We ran RPBE//r2SCAN+rVV10 on the etch step (*Ge)GeH2(OH) + H2O(g) → *GeH + GeH2(OH)2(g) (H2O breaking the last Ge-Ge back bond) on Ge(111), with one H on each top Ge atom (1.25 nm² cell) (remark: r2SCAN+rVV10 missed its lab check on barriers) and found that its activation energy from the adsorbed state is 1.39 eV, its E(TS) − E(separated reactants) is 1.41 eV and its activation energy of the reverse reaction starting from the adsorbed products is 1.16 eV.
When the reaction GeH3Cl(g) → GeH3* + Cl* (dissociative adsorption) at neighbouring atoms of two dimers in one row (bare Si and bare Si) on otherwise H-terminated Si(001)-(2×1) (2.36 nm² simulation cell) is calculated with ωB97M-V//r2SCAN+rVV10 (remark: r2SCAN+rVV10 missed its lab check on barriers), the activation energy from the adsorbed state is 0.22 eV, the apparent activation energy (TS relative to the separated reactants) is -0.58 eV, the reverse activation barrier Ea(rev) is 2.72 eV and the Ea,overall (largest energy increase from any state to a later one) is 0.22 eV.
When the ligand transfer F* + SiHCl(CH3)2 → H* + SiFCl(CH3)2, which hands H to a top Si atom (originally bonded to 3 O and 1 F) on α-cristobalite SiO2(101) with 4.9 F per nm² (1.63 nm² cell) is calculated with ωB97M-V//r2SCAN+rVV10 (remark: r2SCAN+rVV10 missed its lab check on barriers), the activation energy from the adsorbed state is 1.83 eV, the energy of the transition state relative to the isolated reactants is 1.42 eV, the activation energy of the reverse reaction, measured from the adsorbed products is 1.89 eV and the max_(i<j) (Ej − Ei) along the reaction path, including desorption is 1.83 eV.
We ran r2SCAN+rVV10 on the etch step *RuO3 + *O → RuO4(g) (the Ru is an adatom, and takes O from the terrace) on Ru(10-10) + 1.1 O nm⁻² (terrace) (in-plane supercell area: 0.92 nm2) (remark: not checked against measurements; a higher saddle may lie on the way; r2SCAN+rVV10's magnetism here may be an artefact; the saddle may be that of another motion) and found that its activation barrier is 0.68 eV and its max_(i<j) (Ej − Ei) along the reaction path, including desorption is 7.84 eV.
When the etch step CF4(g) → CF3 (near the surface, with no covalent bond to it) + F (on 1 Ga) (CF4 breaking its C-F bond) on clean GaP(110) (in-plane supercell area: 1.25 nm2) is calculated with r2SCAN+rVV10 (remark: not checked against measurements; a spin crossing wasn't calculated), the activation energy from the adsorbed state is 2.03 eV, the energy of the transition state relative to the isolated reactants is 1.80 eV and the Ea,overall (largest rise from any state to a later one) is 2.03 eV.
When the reaction Cl* + H* → HCl(g) (recombinative desorption) at the two atoms of one dimer (Ge-Cl and Ge-H) on otherwise clean Si(001)-2×1, with its top three layers of Ge (2.36 nm² simulation cell) is calculated with RPBE//r2SCAN+rVV10 (remark: r2SCAN+rVV10 missed its lab check on barriers), the activation barrier is 1.44 eV, the reverse reaction barrier relative to the adsorbed product state is 0.17 eV and the ΔE‡_overall, largest rise from any state to a subsequent one, desorption step included is 1.44 eV.
When the reaction N-H* + ZnEt2 → N-ZnEt* + C2H6 (first ligand exchange) on aminated monoclinic HfO2(001), with 3.8 bridging NH2 and 3.8 bridging OH per nm² (computational cell spanning 1.06 nm^2) is calculated with r2SCAN+rVV10 (remark: this method missed its lab check on barriers), the activation energy from the adsorbed state is 1.46 eV, the ΔE‡ relative to separated reactants is 0.31 eV, the reverse barrier height measured from the adsorbed product state is 1.51 eV and the effective activation barrier E_eff (maximum height of any state above any preceding state, desorption included) is 1.46 eV.
We ran RPBE//r2SCAN+rVV10 on the ligand transfer F* + HBr → Br* + HF, which hands Br to a top In atom (originally bonded to 3 O and 3 F) on fluorine-terminated bixbyite-type In2O3(111) with a F surface density of 3.4 nm⁻² (in-plane supercell area: 1.78 nm2) (remark: r2SCAN+rVV10 missed its lab check on barriers; a barrierless path may exist; the reagent may bind far more strongly at the surface's O) and found that its activation energy from the adsorbed state is 0.56 eV.
We ran r2SCAN+rVV10 on the reaction S-H* + Si2Cl6 → S-Si(SiCl3)Cl2* + HCl (first ligand exchange; SiCl3 = trichlorosilyl) on zinc-blende ZnS(110) with 2/3 ML molecular H2S and 1/3 ML dissociated H2S (SH + H), ML counted per top Zn (1.22 nm² simulation cell) (remark: this method missed its lab check on barriers; the reference surface relaxed to a lower form) and found that its activation energy from the adsorbed state is 0.70 eV, its apparent activation energy (TS relative to the separated reactants) is 0.21 eV, its reverse reaction barrier relative to the adsorbed product state is 0.61 eV and its ΔE‡_overall, largest rise from any state to a subsequent one, desorption step included is 0.70 eV.
We ran rev-vdW-DF2//r2SCAN+rVV10 on the ligand transfer F* + WCl6 → Cl* + WFCl5, which hands Cl to a top Li atom (originally bonded to 5 F) on LiF(100) (1.18 nm² cell) (remark: r2SCAN+rVV10 missed its lab check on barriers; a higher saddle may lie on the way; a lower path may exist) and found that its activation energy from the adsorbed state is 1.28 eV, its energy of the transition state relative to the isolated reactants is 0.94 eV, its activation energy of the reverse reaction, measured from the adsorbed products is 1.19 eV and its max_(i<j) (Ej − Ei) along the reaction path, including desorption is 1.28 eV.
When the reaction N-WCl4* + NH3 → N-WCl3(NH2)* + HCl (co-reactant's ligand exchange; following N-H* + WCl5 → N-WCl4* + HCl; the grafted W is bonded to one N of the surface; one surface proton has also moved) on β-Si3N4(0001) with 6.0 NH2 and 6.0 NH per nm² (1.50 nm² cell) is calculated with RPBE//r2SCAN+rVV10 (remark: r2SCAN+rVV10 missed its lab check on barriers), the activation barrier, largest rise from a minimum to a saddle is 1.02 eV.
We ran r2SCAN+rVV10 on the reaction H2O(g) + Cl* → OH* + HCl(g) (exchange with a surface group; the molecule's H atom bonds to the surface group's Cl atom, and the rest of the molecule stays on the surface) at a surface Ga atom on otherwise clean GaN(11-20) (a neighbouring N bears H, 1.14 nm² cell) (remark: not checked against measurements; no saddle was found; the barrier may be largely the molecule's release from another site) and found that its activation energy from the adsorbed state is 2.35 eV.
We ran ωB97M-V//r2SCAN+rVV10 on the reaction O-H* + InMe2(dmp) → O-InMe(dmp)* + CH4 (first ligand exchange; dmp = 3-dimethylaminopropyl) on hydroxylated wurtzite ZnO(0001) (5.6 bridging OH nm⁻²) (1.08 nm² simulation cell) (remark: r2SCAN+rVV10 missed its lab check on barriers; the polar slab has an unscreened field) and found that its activation energy from an intermediate is 1.15 eV, its apparent activation energy (TS relative to the separated reactants) is -0.66 eV and its reverse reaction barrier relative to the adsorbed product state is 1.24 eV.
We ran rev-vdW-DF2//r2SCAN+rVV10 on the ligand transfer Cl* + Zn(C2H5)2 → C2H5* + ZnCl(C2H5), which hands C2H5 to a top Pd atom (originally bonded to 4 Cl) on (110) surface of α-PdCl2 (in-plane supercell area: 1.55 nm2) (remark: r2SCAN+rVV10 missed its lab check on barriers) and found that its activation energy from the adsorbed state is 0.62 eV, its energy of the transition state relative to the isolated reactants is 0.05 eV, its activation energy of the reverse reaction, measured from the adsorbed products is 1.02 eV and its max_(i<j) (Ej − Ei) along the reaction path, including desorption is 0.73 eV.
When the reaction O-H* + Ti(OEt)4 → O-Ti(OEt)3* + EtOH (first ligand exchange) on hydroxylated α-Al2O3(0001), with 15.3 bridging OH per nm² (1.37 nm² cell) is calculated with rev-vdW-DF2//r2SCAN+rVV10 (remark: r2SCAN+rVV10 missed its lab check on barriers), the activation energy from the adsorbed state is 0.36 eV, the ΔE‡ relative to separated reactants is -1.09 eV, the reverse barrier height measured from the adsorbed product state is 0.55 eV and the effective activation barrier E_eff (maximum height of any state above any preceding state, desorption included) is 0.83 eV.
We ran rev-vdW-DF2//r2SCAN+rVV10 on the reaction Si2H6(g) → SiH3* + SiH3* (dissociative adsorption; SiH3 goes to the Ga atom and SiH3 to the As atom) at two bonded surface atoms (bare Ga and bare As) on bare GaAs(110) (1.35 nm² simulation cell) (remark: r2SCAN+rVV10 missed its lab check on barriers) and found that its activation energy from the adsorbed state is 1.26 eV, its apparent activation energy (TS relative to the separated reactants) is 0.88 eV, its reverse activation barrier Ea(rev) is 1.75 eV and its Ea,overall (largest energy increase from any state to a later one) is 1.26 eV.